- LaCuGa<sub>3</sub> intermetallic (space group I4mm): r2SCAN meta-GGA superconducting critical temperature T<sub>c</sub> at μ* = 0.10 0.60 K, superconducting critical temperature T<sub>c</sub> at μ* = 0.16 0.00 K
- Cu7Al (space group Fm-3m): r2SCAN meta-GGA superconducting critical temperature T<sub>c</sub> at μ* = 0.10 0.00 K, superconducting critical temperature T<sub>c</sub> at μ* = 0.16 0.00 K
- zirconium cobalt silicide (ZrCo<sub>2</sub>Si<sub>2</sub>) (space group I4/mmm): r2SCAN meta-GGA superconducting critical temperature T<sub>c</sub> at μ* = 0.10 0.00 K, superconducting critical temperature T<sub>c</sub> at μ* = 0.16 0.00 K
- tin phosphide (SnP<sub>3</sub>) (space group R-3m): r2SCAN meta-GGA superconducting critical temperature T<sub>c</sub> at μ* = 0.10 0.36 K, superconducting critical temperature T<sub>c</sub> at μ* = 0.16 0.00 K
- thorium nickel hydride (ThNi<sub>2</sub>H<sub>2</sub>) (space group P6/mmm): PBEsol + SOC superconducting critical temperature T<sub>c</sub> at μ* = 0.10 1.3 K, superconducting critical temperature T<sub>c</sub> at μ* = 0.16 0.35 K
- BaIrAl<sub>2</sub> intermetallic (space group Cmcm): PBEsol + SOC superconducting critical temperature T<sub>c</sub> at μ* = 0.10 0.75 K, superconducting critical temperature T<sub>c</sub> at μ* = 0.16 0.14 K
- Ti3Se2 (space group I4/mmm): r2SCAN meta-GGA superconducting critical temperature T<sub>c</sub> at μ* = 0.10 0.00 K, superconducting critical temperature T<sub>c</sub> at μ* = 0.16 0.00 K
- HfPdPtAu intermetallic (space group I-4m2): r2SCAN meta-GGA superconducting critical temperature T<sub>c</sub> at μ* = 0.10 0.00 K, superconducting critical temperature T<sub>c</sub> at μ* = 0.16 0.00 K
- hafnium antimonide (HfSb) (space group P2<sub>1</sub>3): r2SCAN meta-GGA superconducting critical temperature T<sub>c</sub> at μ* = 0.10 0.00 K, superconducting critical temperature T<sub>c</sub> at μ* = 0.16 0.00 K
- LaCuSi (space group P63/mmc): r2SCAN meta-GGA superconducting critical temperature T<sub>c</sub> at μ* = 0.10 0.00 K, superconducting critical temperature T<sub>c</sub> at μ* = 0.16 0.00 K
- tantalum oxide (TaO) (space group Pm-3m): PBEsol + SOC superconducting critical temperature T<sub>c</sub> at μ* = 0.10 2.3 K, superconducting critical temperature T<sub>c</sub> at μ* = 0.16 0.66 K
- Y<sub>2</sub>AgIn intermetallic (space group Fm-3m): r2SCAN meta-GGA superconducting critical temperature T<sub>c</sub> at μ* = 0.10 0.21 K, superconducting critical temperature T<sub>c</sub> at μ* = 0.16 0.00 K